Computed values

## O dangling bond (backed by one Si) near the interface of SiO2 on Si0.5Ge0.5(001) strained to Si, 5.5 Å into the amorphous SiO2 from interface 1
HSE results
remark: one site in one model; shallow levels aren't counted; a metastable neutral radical may be missing
sole stable charge state within the Si0.5Ge0.5 band gap: -1 e

## Si dangling bond (backed by two Si and one Ge) with added H near the interface of HfO2/SiO2 on Si0.5Ge0.5(001) strained to Si, 0.6 Å into the Si0.5Ge0.5 from interface 4, the lower (001) face of Si0.5Ge0.5 against SiO2
HSE results
remark: one site in one model; shallow levels aren't counted; a lower structure may be missing
sole stable charge state within the Si0.5Ge0.5 band gap: 0.00 e